Simulation summary

GGA-PBEsol predicts that CsCo4P3 (P4/mmm) has a net magnetic moment μ of 0.0 μB per atom.
r²SCAN gives AlRh(BO3)2 (R-3) a net magnetic moment μ of 0.0 μB per atom.
r²SCAN predicts that Au2Tm (I4/mmm, tetragonal) (remark: 4f moments left out) has a net magnetic moment μ of 0.0 μB per atom.
r²SCAN gives InRbClF (Cc, monoclinic) a net magnetic moment μ of 0.0 μB per atom.
r²SCAN predicts that ZrCu2SeS2 (Pmma, orthorhombic) has a net magnetic moment μ of 0.0 μB per atom.
GGA-PBE gives Ti4Mo3Zn (P4mm) a net magnetic moment μ of 0.0 μB per atom.
BEEF-vdW predicts that Cu5Yb (P6/mmm, hexagonal) has a net magnetic moment μ of 0.0 μB per atom.
r²SCAN predicts that L21 InAu2Th has a net magnetic moment μ of 0.0 μB per atom.
r2SCAN+rVV10 gives CsTlF2 (P4mm) a net magnetic moment μ of 0.0 μB per atom.
r²SCAN predicts that GaF2 (Cmc21) has a net magnetic moment μ of 0.0 μB per atom.
r2SCAN+rVV10 gives Cs2PbSnBr6 (Fm-3m) a net magnetic moment μ of 0.0 μB per atom.
r²SCAN gives EuCo6Ni6B6 (R-3m) (remark: the magnetic order is undecided) a net magnetic moment μ of 0.2 μB per atom.
r²SCAN gives ZrScLi2N3 (R3m, rhombohedral) a net magnetic moment μ of 0.0 μB per atom.
r2SCAN+rVV10 predicts that AlInRb2F6 (Fm-3m, cubic) has a net magnetic moment μ of 0.0 μB per atom.
GGA-PBEsol gives LiSi8 (P-43m, cubic) a net magnetic moment μ of 0.0 μB per atom.
r²SCAN gives CdSrCs2Br6 (P-3m1, trigonal) a net magnetic moment μ of 0.0 μB per atom.
r²SCAN predicts that GaPb2F7 (Fm-3m, cubic) has a net magnetic moment μ of 0.0 μB per atom.
r2SCAN+rVV10 gives Ni2TlS3 (P-3m1, trigonal) a net magnetic moment μ of 0.0 μB per atom.
r²SCAN predicts that SnTl2S2 (Fddd, orthorhombic) has a net magnetic moment μ of 0.0 μB per atom.
r2SCAN+U predicts that ZnMnO2 (P3m1) has a net magnetic moment μ of 0.0 μB per atom.
r2SCAN+D4 predicts that AsTeI (P21/m, monoclinic) has a net magnetic moment μ of 0.0 μB per atom.
r2SCAN+rVV10 predicts that NaKSe (P4/nmm, tetragonal) has a net magnetic moment μ of 0.0 μB per atom.
GGA-PBE predicts that KBaHg2 (Fm-3m) has a net magnetic moment μ of 0.0 μB per atom.
r2SCAN+rVV10 predicts that InHgTe2Br (Pmn21, orthorhombic) has a net magnetic moment μ of 0.0 μB per atom.
r2SCAN+rVV10 gives Sn2SiS4 (P2/c, monoclinic) a net magnetic moment μ of 0.0 μB per atom.
r2SCAN+rVV10 predicts that Nb3Si2 (P4/mbm, tetragonal) has a net magnetic moment μ of 0.0 μB per atom.
r2SCAN+rVV10 predicts that AgBiBr4 (Imma) has a net magnetic moment μ of 0.0 μB per atom.
r²SCAN predicts that WP (P-6m2) has a net magnetic moment μ of 0.0 μB per atom.
GGA-PBEsol gives Cs3MgGa8 (I-4m2) a net magnetic moment μ of 0.0 μB per atom.
r²SCAN predicts that ZnBaGeSe4 (I222, orthorhombic) has a net magnetic moment μ of 0.0 μB per atom.
GGA-PBEsol predicts that La2URu3 (P63/mmc) has a net magnetic moment μ of 0.0 μB per atom.
r²SCAN predicts that ZnBa2S3 (Pnma, orthorhombic) has a net magnetic moment μ of 0.0 μB per atom.